Computed values

formula & case & theory & remark & result \\
\hline
pristine (100) surface of TiN & MoCl5 adsorbed on a full inhibitor layer of hexafluoroacetylacetone (enol) (bound by Hhfac → C5HO2F6* + ½ H2; 2.8 per nm²), less one molecule per cell,, A = 1.78 nm², P = 10 Pa & transition-state theory on optB88-vdW//r2SCAN+rVV10 & not checked against measurements; its electronic state is in doubt; with estimated vibrations & common logarithm of the fraction of sites occupied by the intact molecule at equilibrium at 400 °C, disregarding reactions 0.0 \\
clean C54-TiSi2(001) surface & HfCl4 adsorbed on a full inhibitor layer of pyridine (bound by pyridine → C5H4N* + H*; 3.8 per nm²), A = 1.57 nm², P = 10 Pa & transition-state theory on optB88-vdW//r2SCAN+rVV10 & not checked against measurements; the slab has a lower form; with estimated vibrations & common logarithm of the fraction of sites occupied by the intact molecule at equilibrium at 250 °C, disregarding reactions -7.5 \\
clean (111) surface of copper & bis(ethylcyclopentadienyl)ruthenium adsorbed, A = 0.88 nm², P = 10 Pa & transition-state theory on optB88-vdW//r2SCAN+rVV10 & not checked against measurements & common logarithm of the fraction of sites occupied by the intact molecule at equilibrium at 250 °C, disregarding reactions -2.0 \\
bare Mo(110) & bis(cyclopentadienyl)dihydridomolybdenum adsorbed on a full inhibitor layer of aniline (bound by aniline → C6H6N* + ½ H2; 2.6 per nm²), 1.54 nm² cell, gas at 10 Pa & transition-state theory on rev-vdW-DF2//r2SCAN+rVV10 & not checked against measurements; with estimated vibrations & common logarithm of the fraction of sites occupied by the intact molecule at equilibrium at 250 °C, disregarding reactions -7.4 \\
bare Ru(0001) & tetrakis(ethylmethylamido)hafnium adsorbed on a full inhibitor layer of acetylacetone (enol) (bound by Hacac → C5H7O2* + ½ H2; 2.5 per nm²), less one molecule per cell,, 1.57 nm² cell, gas at 10 Pa & transition-state theory on optB88-vdW//r2SCAN+rVV10 & not checked against measurements; with estimated vibrations & common logarithm of the fraction of sites occupied by the intact molecule at equilibrium at 250 °C, disregarding reactions -3.4 \\
amorphous SiO2 surface with an OH density of 4.1 nm⁻² & WCl5 adsorbed on a full inhibitor layer of bis(dimethylamino)dimethylsilane (bound by SiMe2(NMe2)2 + H* → SiC4H12N* + C2H7N; 2.1 per nm²), less one molecule per cell,, A = 1.45 nm², P = 10 Pa & transition-state theory on HSE06-D3(BJ)//r2SCAN+rVV10 & not checked against measurements; a better pose may have been missed; one patch of a glass that a learned potential made; the reference layer relaxed to a lower form; the slab has a lower form; with estimated vibrations & common logarithm of the fraction of sites occupied by the intact molecule at equilibrium at 400 °C, disregarding reactions -6.5 \\
a-Si3N4 with an areal density of 4.3 per nm² for NH2 and 4.3 per nm² for NH & methoxo(methyl)bis(methylcyclopentadienyl)hafnium adsorbed on a full inhibitor layer of butanal (bound by butanal → C4H8O*; 0.9 per nm²), A = 1.16 nm², P = 10 Pa & transition-state theory on ωB97M-V//r2SCAN+rVV10 & not checked against measurements; one patch of a glass that a learned potential made; the slab has a lower form; with estimated vibrations & common logarithm of the fraction of sites occupied by the intact molecule at equilibrium at 250 °C, disregarding reactions -3.7 \\
amorphous TiO2 surface with an OH density of 4.1 nm⁻² & bis(ethylcyclopentadienyl)ruthenium adsorbed on a full inhibitor layer of 3-hexyne (bound by hexyne + H* → C6H11*; 2.7 per nm²), less one molecule per cell,, A = 1.46 nm², P = 10 Pa & transition-state theory on HSE06-D3(BJ)//r2SCAN+rVV10 & not checked against measurements; one patch of a glass that a learned potential made; with estimated vibrations & common logarithm of the fraction of sites occupied by the intact molecule at equilibrium at 250 °C, disregarding reactions -3.9 \\